Simulation summary

rhombohedral K₂Pb(SeO₃)₂ (space group R3̄m, #166) by HSE06 → calculated band gap 4.40 eV
rhombohedral In₂GaCrO₆ (space group R3, #146) by HSE06 → calculated band gap 3.25 eV
monoclinic C₆H₄Br₂S₃ (space group P2₁/c, #14) by HSE06 → calculated band gap 3.82 eV
Li2(O2)Br2 (space group C2/m) by HSE06 → calculated band gap 3.25 eV
triclinic Hg₂SiF₆ (space group P1̄, #2) by HSE06 → calculated band gap 4.10 eV
monoclinic RbPaI₆ (space group C2/m, #12) by HSE06 → calculated band gap 2.35 eV
tetragonal CrTaNbO₆ (space group P4₂nm, #102) by HSE06 → calculated band gap 1.26 eV
cubic ZrFeRhIn (space group F4̄3m, #216) by HSE06 → calculated band gap 0.00 eV